Computed values

Within SevenNet-l3i5+D3(BJ) (machine-learned potential), C18H10Cl2N2 in P21/c (remark: doubtful: it relaxed to a cell whose proportions differ from the given one's by over 8%) is found to have a ΔE_f of -0.05 eV/atom.
Within GGA-PBEsol, tetragonal CdZn3Se4 in No. 115 is found to have a ΔE_f of -0.63 eV/atom.
monoclinic Ag8Al3Ga3 in No. 6 (Pm ordering, 67% unlike pairs) was studied in rMS-RPBEl (remark: doubtful: it includes the strain energy of another functional's geometry), where its ΔE_f equals -0.06 eV/atom.
Within HSE06 hybrid DFT, NiAgPd2Au2 in P3m1 (remark: doubtful) is found to have a ΔE_f of -0.13 eV/atom.
orthorhombic Ca2PdZn2 in No. 71 was studied in HSE06 hybrid DFT (remark: doubtful: it includes the strain energy of another functional's geometry), where its ΔE_f equals -0.46 eV/atom.
Within HSE06 hybrid DFT, tetragonal AlTi4W5 in No. 123 is found to have a ΔE_f of 0.15 eV/atom.
AgMn2SbTe4 in I-42m was studied in HSE06 hybrid DFT (remark: not the ground state), where its ΔE_f equals -0.34 eV/atom.
Within GGA-PBEsol, Ni3Ag2Cu2 in I4mm is found to have a ΔE_f of 0.13 eV/atom.